Simulation summary

K2O in R-3m | SCAN (remark: doubtful) | hole eff. mass (directional harmonic avg.) 6.638 m_0
monoclinic AlBiO₃ in C2/m, in the ScBiO₃ lattice | PBEsol (remark: doubtful) | hole eff. mass (directional harmonic avg.) 2.259 m_0
C10H6P4O4 in Fmmm | LDA (remark: doubtful: the gap is so narrow that the bands may be inverted) | hole eff. mass (directional harmonic avg.) 0.199 m_0
Ga5N2P2As in Imm2, +2% uniaxial strain along [010], other dimensions held | r2SCAN (remark: doubtful) | hole eff. mass (directional harmonic avg.) 0.187 m_0